First-principles data

orthorhombic BaAuO<sub>2</sub> [Cmmm]; HSE06 hybrid DFT (remark: doubtful: it includes the strain energy of another functional's geometry); formation energy: -1.34 eV/atom
orthorhombic Ga<sub>2</sub>BPAs<sub>2</sub> [Imm2], (001) in-plane biaxial strain of +3%; TASK; m<sub>e</sub>*: 0.28 m_e
tetragonal USnS [P4/nmm]; HSEsol; atomic volume: 22.3 Å³ per atom
trigonal MgZn<sub>2</sub>F<sub>6</sub> [P-31m]; DFT-LDA; calculated direct gap E<sub>g</sub>,dir: 5.155 eV
monoclinic Nb<sub>2</sub>NiBi [P2<sub>1</sub>/m]; r2SCAN meta-GGA; DOS within ~0.2 eV of E<sub>F</sub>: 0.806 states/eV per atom
Gd2Zn2Cu [C2/m]; DFT (PBEsol); atomic volume: 20.3 Å³ per atom
HfTiZr2Co2Si6 [Cm]; r2SCAN meta-GGA (remark: doubtful: it includes the strain energy of another functional's geometry); formation energy: -0.34 eV/atom
Sn3S2Te [Immm]; TPSS (remark: doubtful: it includes the strain energy of another functional's geometry); formation energy: -0.37 eV/atom
rhombohedral ScTi<sub>2</sub>NiO<sub>6</sub> [R3]; SevenNet-0 (machine-learned potential); elastic tensor component C<sub>44</sub>: 58.84 GPa; Poisson's ratio (Hill): 0.342; isotropic aggregate V<sub>P</sub>: 7.237 km s⁻¹; S-wave velocity of the polycrystalline material: 3.547 km s⁻¹; Debye temperature from elastic constants: 536.5 K
monoclinic Fe<sub>9</sub>Al<sub>2</sub>Ga [C2/c]; PBEsol+DMFT; largest screened d-shell local moment in the paramagnetic phase: 2.226 μ_B; largest instantaneous d-shell magnetic moment: 2.546 μ_B
orthorhombic Nb<sub>2</sub>WMoSe<sub>8</sub> [Pmm2]; r2SCAN+D3(BJ); a: 3.379 angstrom; b: 12.91 angstrom; c lattice constant: 5.857 angstrom; ρ: 7.131 g cm⁻³; avg. NN distance r<sub>NN</sub>: 2.558 angstrom
KRb3Li4Te4 [I4mm], -1% biaxial strain in the (001) plane; WC; atomic volume: 30.9 Å³ per atom